Computed values

Calculations on SnSiTe3 (space group C2/m) with r2SCAN+rVV10 shifted to the HSE06 gap yield a refractive index at long wavelengths of 4.00, an electronic permittivity of 16.0, a refractive index at 589 nm of 3.46, a birefringence at long wavelengths of 0.705, a birefringence at 589 nm of 2.143 and an onset of direct absorption at 1 per μm of 0.65 eV.
With HSE06, we obtain for Rb2SnTe5 (space group I4/mcm) a computed least direct gap of 1.09 eV, a computed band gap with spin-orbit coupling of 1.03 eV and a computed least direct gap with spin-orbit coupling of 1.03 eV.
With r2SCAN+rVV10, we obtain for Hg3Tl2S2 (space group Cmmm) an energy above hull of 96 meV/atom, a cohesive energy of 2.03 eV/atom, a density of 8.46 g/cm³ and a formation energy with spin-orbit coupling of -0.111 eV/atom.
Calculations on Cs2TiSb2 (space group Ibam) with r2SCAN+rVV10 yield a volume of 43.7 Å³ per atom.
With GW (G0W0@HSE06), we obtain for BaZnSbF (space group P4/nmm) a quasiparticle weight at valence top of 0.79 and a quasiparticle weight at conduction bottom of 0.80.
Calculations on SnNbF6 (space group C2/m) with r2SCAN shifted to the HSE06 gap yield a computed onset above band gap of 0.16 eV, an onset of direct absorption at 10 per μm of 6.50 eV, a direct absorption at 589 nm of 0.00 per μm and an efficiency of an ideal solar cell 0.5 μm thick by direct absorption of 5.7 %.
Calculations on AcCuPuO6 (space group C2) with r2SCAN shifted to the HSE06 gap yield a refractive index at long wavelengths of 2.25, an electronic permittivity of 5.06, a refractive index at 589 nm of 2.43, a birefringence at long wavelengths of 0.155, a birefringence at 589 nm of 0.273 and an onset of direct absorption at 1 per μm of 2.55 eV.
Calculations on KCu(SO4)2 (space group C2/m) with r²SCAN yield a mean electron mass of 3.90 electron masses.
With r2SCAN+U, we obtain for ZnCoTe3O8 (space group C2) a quadrupole coupling size (Co) of 70.9 MHz and a highest NQR line (Co) of 14.6 MHz.
Calculations on B2 NiAl with r²SCAN yield a mean Bader basin volume (Ni) of 17.7 Å³ and a mean Bader basin volume (Al) of 5.8 Å³.
Calculations on La3Ga2Ge2 (space group C2/m) with r²SCAN yield a field gradient Vzz (Ga) of -1.37 ×10²¹ V/m², a field gradient's asymmetry (Ga) of 0.36, a quadrupole coupling size (Ga) of 5.65 MHz, a highest NQR line (Ga) of 2.89 MHz, a field gradient Vzz (Ge) of 3.43 ×10²¹ V/m² and a field gradient's asymmetry (Ge) of 0.99.
Calculations on C2H6N4O (space group P21/c) with r2SCAN+rVV10 yield a field gradient Vzz (O) of 11.9 ×10²¹ V/m², a field gradient's asymmetry (O) of 0.96, a quadrupole coupling size (O) of 7.38 MHz and a highest NQR line (O) of 1.97 MHz.
With r²SCAN, we obtain for ZrAl3 (space group Pmmn) a mean Bader basin volume (Zr) of 16.5 Å³ and a mean Bader basin volume (Al) of 17.6 Å³.
With r²SCAN, we obtain for Pd3CuAl4 (space group P4/mmm) a volume of 13.9 Å³ per atom.
With r²SCAN, we obtain for Ta4Nb5Rh (space group P4/mmm) a mean Bader charge (Ta) of -0.06 e, a mean Bader charge (Nb) of 0.30 e and a mean Bader charge (Rh) of -1.25 e.
With r²SCAN, we obtain for HfMn6Ga6 (space group Imm2) an elastic constant (C44) of 69.1 GPa, an elastic constant (C55) of 62.4 GPa and an elastic constant (C66) of 63.7 GPa.
With r²SCAN, we obtain for Y3HfN4 (space group Cmmm) an elastic constant (C44) of 143 GPa, an elastic constant (C55) of 154 GPa and an elastic constant (C66) of 144 GPa.
With r²SCAN, we obtain for Ti4NbAu3 (space group P4/mmm) a plasma frequency of 3.51 eV, a rms Fermi velocity of 3.08 ×10⁵ m/s, a resistivity times mean free path of 13.4 ×10⁻¹⁶ Ω m², a lowest plasma frequency of 2.57 eV, a highest plasma frequency of 3.89 eV and a resistivity times mean free path along best axis of 11.1 ×10⁻¹⁶ Ω m².
With r²SCAN, we obtain for Cs2RbK(TeO3)2 (space group P-3m1) an energy of formation of -1.63 eV per atom.
With r2SCAN+rVV10 shifted to the HSE06 gap, we obtain for InNbOCl4 (space group C2) a refractive index at 589 nm (perpendicular to the bc plane) of 2.30, a refractive index at 589 nm (along b) of 2.64 and a refractive index at 589 nm (along c) of 3.58.
With r2SCAN+U, we obtain for Cu3CoF8 (space group P1) a volume of 13.3 Å³ per atom.
Calculations on Th2CCl3 (space group C2/m) with r2SCAN+rVV10 shifted to the HSE06 gap yield a refractive index at 589 nm (at 20° from a) of 1.40, a refractive index at 589 nm (along b) of 2.64 and a refractive index at 589 nm (at 48° from c) of 2.37.
With HSE06, we obtain for Li4PbNiO6 (space group C2) a computed band gap of 2.92 eV.
With HSE06, we obtain for Ba4S3 (space group R-3m) a computed band gap of 0.00 eV.